formula  symmetry  system  theory  remark  result
BiSbTe3  P2/m, #10  aluminum atom occupying an antimony lattice site, ordered alloy, elemental reference states for all atomic chemical potentials  r2SCAN+rVV10 with HSE06 band edges  an unsure finite-size correction; not checked against measurements  formation energy with Fermi level in mid gap -0.55 eV; most stable charge with Fermi level in mid gap 0.00 e
cubic BAs  F-43m  Li on B's site, with the pure elements as reservoirs  r2SCAN with HSE06 band edges  not checked against measurements  formation energy with Fermi level in mid gap 1.96 eV; most stable charge with Fermi level in mid gap -1 e
Ga7AlAs8 (gallium aluminum arsenide)  F-43m, #216  indium atom occupying an aluminum lattice site, ordered alloy, elemental reference states for all atomic chemical potentials  r2SCAN with HSE06 band edges  not checked against measurements  formation energy with Fermi level in mid gap 0.64 eV; most stable charge with Fermi level in mid gap 0.00 e
MgZnSe2 (magnesium zinc selenide)  P-4m2, #115  nitrogen atom occupying a selenium lattice site, ordered alloy, elemental reference states for all atomic chemical potentials  rev-vdW-DF2 with HSE06 band edges  not checked against measurements  formation energy with Fermi level in mid gap 1.94 eV; most stable charge with Fermi level in mid gap -1 e
Mg3CdTe4  P-43m  Al on Cd's site, an ordered alloy, with the pure elements as reservoirs  rev-vdW-DF2 with HSE06 band edges  not checked against measurements  formation energy with Fermi level in mid gap -0.01 eV; most stable charge with Fermi level in mid gap 1 e
rhombohedral LaAlO3  -  fluorine interstitial, using elemental reference phases for the atomic chemical potentials  rev-vdW-DF2 with HSE06 band edges  a lower state may be missing; not checked against measurements  formation energy with Fermi level in mid gap 0.70 eV; most stable charge with Fermi level in mid gap -1 e
Ge-I  -  substitutional cerium atom, using elemental reference phases for the atomic chemical potentials  HSE06  an unsure finite-size correction; a hybrid suits this metal reservoir poorly; not checked against measurements  formation energy with Fermi level in mid gap 0.74 eV; most stable charge with Fermi level in mid gap -1 e; formation energy with Fermi level at valence band top (charge -1) 1.12 eV
GaAlSb2 (gallium aluminum antimonide)  P-4m2, #115  phosphorus atom occupying a gallium lattice site, ordered alloy, elemental reference states for all atomic chemical potentials  rev-vdW-DF2 with HSE06 band edges  not checked against measurements  formation energy with Fermi level in mid gap 1.80 eV; most stable charge with Fermi level in mid gap 0.00 e